compound, symmetry, method, average volume per atom [A^3/atom]
GaVO4, Cmcm, LDA, 11.2